Br4I3Cl (Imm2) / r2SCAN+D3(BJ) (remark: doubtful: it relaxed to a cell whose proportions differ from the given one's by over 8%) / bulk elastic modulus: 10 GPa
W2Cr3Mo (Amm2) / GGA-PBEsol / bulk elastic modulus: 289 GPa